Simulation summary

formula & space group & case & theory & specific surface energy [J m⁻²] \\
\hline
Nb5B2N2 & Cmmm & (010) surface & r2SCAN meta-GGA & 2.24 \\
Co3Ni4Pt & No. 123 & (100) surface plane & DFT-LDA & 2.80 \\